Computed values

We ran r²SCAN on Cd4HfGeO8 in C2/m and found that its CBM effective mass is 0.24 m₀.
When C9H5N in P-1 (pressure: 4 GPa) is calculated with r2SCAN+D3(BJ) (remark: doubtful), the CBM effective mass is 2.10 m₀.